| crystal | symmetry | functional | first peak position above the first inflection point [eV] |
|---|---|---|---|
| Dy(OH)₂Cl | No. 11 | r2SCAN | 0.4 |